DFT results

compound; symmetry; theory; result
ordered Ba0.25Sr0.75Mg2N2; P2/m, No. 10; QSGW with the vertex; QP energy gap at the vertex-corrected QSGW level 3.57 eV
Cd2BeSe3; Cmc21; QSGW with the vertex; "QP energy gap at the vertex-corrected QSGW level 2.97 eV; minimum vertical gap Eg,dir at the vertex-corrected QSGW level 2.97 eV"